PdCoO2(0001) [R-3m]/As2Te3(100) [C2/m]
functional: r2SCAN+rVV10
remark: this method failed a lab check: work of separation
interface separation energy: 2.78 J/m²

Ta2N(0001) [P-31m] deposited on InSe(0001) [R3m]
functional: r2SCAN+rVV10 with HSE06 band edges
remark: this method failed a lab check: a barrier's change between two metals on one substrate
n-type Schottky barrier: 0.62 eV
p-type Schottky barrier: 0.50 eV

Si(111)–TaSi2 interface, with interfacial Y
functional: r2SCAN with HSE06 band edges
remark: this method failed its lab check
n-type Schottky barrier: 0.27 eV
p-type Schottky barrier: 0.85 eV

P21/c HfO2(10-1) on Fm-3m AgBr(110)
functional: r2SCAN+rVV10 with HSE06 band edges
VBO (HfO2 − AgBr): -1.55 eV
CBO (HfO2 − AgBr): 2.17 eV

largely disordered Sc3W/amorphous Al2O3 interface, interfacial oxygen 4.5 nm⁻²
functional: r2SCAN meta-GGA
remark: a learned potential made the glass; this method failed its lab check
effective work function of the metal on the dielectric: 3.192 eV

AlAs(100) [F-43m]/BeTe(100) [F-43m] heterojunction, lattice match 2
functional: HSE06 hybrid DFT
VBO (AlAs − BeTe): -0.68 eV

MgCu2(100) [Fd-3m]/LaBi(100) [Fm-3m]
functional: r2SCAN+rVV10
interface separation energy: 1.89 J/m²
shortest interatomic distance across the interface: 2.65 Å
contact potential difference Φ(MgCu2) − Φ(LaBi): 0.56 eV

monolayer BiOI on HfN(100)
functional: r2SCAN+rVV10
ideal work of separation (unrelaxed): 1.009 J/m²
monolayer–substrate separation: 3.026 Å
WF of the contact: 2.247 eV
VL shift on addition of the two-dimensional layer: 1.706 eV

ZrB12(110) [Fm-3m]/RuAl(110) [Pm-3m]
functional: r2SCAN+rVV10
interface separation energy: 5.11 J/m²
shortest interatomic distance across the interface: 2.07 Å
contact potential difference Φ(ZrB12) − Φ(RuAl): -0.31 eV

Si(110)–Hf2Si interface, with interfacial Pt
functional: r2SCAN with HSE06 band edges
remark: this method failed its lab check
n-type Schottky barrier: 0.58 eV
p-type Schottky barrier: 0.54 eV

crystalline NbZrC2/amorphous HfO2 interface, interfacial oxygen 4.5 nm⁻²
functional: r2SCAN meta-GGA
remark: a learned potential made the glass; this method failed its lab check
effective work function of the metal on the dielectric: 3.702 eV

Im-3m Ta(110) on Pnma GeS(100)
functional: r2SCAN+rVV10
shortest interatomic distance across the interface: 2.40 Å
interfacial dipole: -0.19 eV